Calculated properties

[PBE] Rh5Ir, film with its surfaces parallel to the (100) planes, roughly 13 Å in thickness, a {111} face of the cubic parent, outermost rhodium substituted with copper (remark: doubtful): density of states within about 0.2 eV of the Fermi level = 1.231 states/eV per atom
[r2SCAN] CeNi2B2C (cerium nickel borocarbide) [I4/mmm, #139]: density of states within about 0.2 eV of the Fermi level = 0.900 states/eV per atom
[revPBE] Co (cobalt metal) [Fm-3m, #225], (001) facet, slab thickness = 6.9 Å: density of states within about 0.2 eV of the Fermi level = 1.165 states/eV per atom, spin polarisation near the Fermi level = -76.02 %, largest spin moment on one atom = 1.825 μB
[PBE] TiW [Cmmm], (100) surface, 6.3 Å film: density of states within about 0.2 eV of the Fermi level = 1.699 states/eV per atom
[PBEsol] PdPtGeSi(100) [Pmn21, #31], slab thickness = 5.3 Å: density of states within about 0.2 eV of the Fermi level = 0.454 states/eV per atom
[PBE+rVV10L] RhLi4H4 [I4/m, #87]: density of states within about 0.2 eV of the Fermi level = 0.136 states/eV per atom
[r2SCAN] Mo5As4(110) [I4/m, #87], slab thickness = 13.5 Å: density of states within about 0.2 eV of the Fermi level = 0.510 states/eV per atom
[LDA] ZnMn(110) [Pm-3m, #221], slab thickness = 4.2 Å: density of states within about 0.2 eV of the Fermi level = 1.456 states/eV per atom, spin polarisation near the Fermi level = -67.24 %, largest spin moment on one atom = 2.954 μB